{"compound": "monoclinic Ag3Ba4Te", "space_group": "Pm, monoclinic", "method": "r2SCAN", "Drude plasma energy ħΩ_p [eV]": 1.75, "vF,rms [×10⁵ m/s]": 2.59, "product of resistivity and mean free path [×10⁻¹⁶ Ω m²]": 44.5, "smallest principal plasma frequency [eV]": 1.50, "largest intraband plasma frequency [eV]": 2.04, "ρ × λ (best axis) [×10⁻¹⁶ Ω m²]": 34.3}
{"compound": "HfTaCr", "space_group": "Imma", "method": "r2SCAN", "Drude plasma energy ħΩ_p [eV]": 3.33, "vF,rms [×10⁵ m/s]": 2.64, "product of resistivity and mean free path [×10⁻¹⁶ Ω m²]": 12.9, "smallest principal plasma frequency [eV]": 3.08, "largest intraband plasma frequency [eV]": 3.69, "ρ × λ (best axis) [×10⁻¹⁶ Ω m²]": 11.2}